Calculated properties

Ga2InTeSe2 (P3m1), substitutional P impurity at the Te site (site 2 of 2), on 1 of 8 sublattice sites; r²SCAN (remark: doubtful: the moment doesn't fit the electron count, so bands are partly filled on this k-mesh); computed widest DOS gap near the Fermi level EF 0.358 eV; computed E_LUMO − E_HOMO 0.000 eV
In2MgAs2, slab model of the (10-10) surface, thickness ≈ 10 Å, indices referred to the ordered cell, Al substituted for the outermost In; WC; vacuum work function 4.68 eV
CsBaIrH6 (F-43m), (110) surface, 5.8 Å film; HSE06; computed electronic band gap 3.73 eV
NiV2Se6 (C2/m), Sn substituting for V, 1 in 6; r²SCAN+D3(BJ); density of states within about 0.4 eV of the Fermi energy 0.383 states/eV per atom
ordered Mg0.5Zn0.5O (P6_3mc), neutral O-site vacancy (next to 1 Mg and 3 Zn), 32 atoms per supercell, pure elements as reference; PBEsol; defect formation energy 4.38 eV
AgNi2Te3 (P-3m1), substitutional I impurity at the Te site, on 1 of 18 sublattice sites; PET-OMat-S (machine-learned potential); energy of substitution 0.22 eV
ICl (Cm), substitutional Br impurity at the Cl site (2-fold site), on 1 of 16 sublattice sites; HSE06+D3; computed widest DOS gap near the Fermi level EF 3.148 eV; computed E_LUMO − E_HOMO 3.148 eV
TiPd2In (P63/mmc), (11-20) surface, 8.7 Å film; LDA; density of states within about 0.2 eV of the Fermi energy 0.797 states/eV per atom
Ga2NiRh3 (P-3m1), (11-20) facet, thickness t = 6.3 Å; r²SCAN; vacuum work function 4.73 eV
hexagonal ZrO, (10-10) facet, thickness t = 16.7 Å; r²SCAN; surface formation energy 2.47 J/m2
Ru2AuAl3 (P4/mmm), (110) surface, 8.7 Å film; HSE06; computed electronic band gap 0.00 eV
Zn4Pt5Fe (P4/mmm); r²SCAN; formation energy from the elements -0.57 eV/atom
Fe4Ca4P4CN3 (I4mm); PET-OMat-S (machine-learned potential); atomic volume 13.8 Å³/atom
Ni8SnAs2 (P-1), (001) surface, 6.0 Å film; r²SCAN; mean nearest-neighbour distance 2.339 Å; film thickness (nucleus to nucleus) 4.214 Å; smallest interatomic separation 2.287 Å
CuPt2Co2 (Imm2); PBEsol; longitudinal acoustic velocity (polycrystalline average) 4.709 km/s; transverse sound velocity vt of the polycrystalline aggregate 2.190 km/s; Debye temperature derived from elastic moduli 314.9 K
alpha-AgGaO2 (R-3m), Cr substituting for Ga, 14.3% Cr; PBEsol (remark: doubtful: two programs disagree under PBEsol); largest local magnetic moment (spin contribution) 2.353 μ_B
Li2O (P4_2/mnm), (110) facet, thickness t = 9.1 Å; r²SCAN+D4; electron affinity χ 0.83 eV
CoPt4, (10-11) film, about 7 Å thick ({733} on the underlying cubic axes), with Ir for the outermost Pt; r²SCAN; density of states within about 0.2 eV of the Fermi energy 1.125 states/eV per atom; spin polarisation in the vicinity of the Fermi level -20.33 %; largest local magnetic moment (spin contribution) 2.165 μ_B
Ca5Ge3 (I4/mcm), substitutional Pb impurity at the Ge site (8-fold site), on 1 of 12 sublattice sites; MS-PBEl; density of states within about 0.4 eV of the Fermi energy 0.474 states/eV per atom
Mn3NaO6 (C2/m), substitutional S impurity at the O site (site 1 of 2), on 1 of 18 sublattice sites; r²SCAN; net spin magnetization integrated over the cell 24 μ_B; largest local magnetic moment (spin contribution) 2.467 μ_B
NbTaIn2O8 (P2); PBEsol; CBM effective mass 1.14 mₑ
NiC4N2H8O4 (C2/m), freestanding sheet, 2-layer slab; rVV10; electron affinity χ 3.91 eV
NbTa2ZrN4 (P4mm); PET-MAD-S 1.6 (machine-learned potential); atomic volume 11.0 Å³/atom
UPb2TeO8 (P21/c), (001) surface, 11.9 Å film; LDA+U; electron affinity χ 3.58 eV